Q: What does HSE06 give for ordered Ta₀.₇₅Nb₀.₂₅Al [Pm, No. 6]?
A: The volume is 17 Å³/atom.